Calculated properties

According to G0W0 from r2SCAN, Zn2TiO4 (space group P4322) (start: r²SCAN, carriers: electrons) has a G0W0 electron effective mass along the lightest direction of 1.60 m₀, a G0W0 electron effective mass along the heaviest direction of 2.37 m₀, an assured electron DOS mass mde from one-shot GW of 1.93 m₀, a G₀W₀ conduction-band complexity factor of 0.9 and an assured Fermi surface complexity factor for electrons from G0W0 of 0.9.

At the r2SCAN meta-GGA level, a neutral v_N center in Ta2La2SrN6 (space group No. 139) (N-rich chemical potentials) shows an energy of formation of 2.21 eV.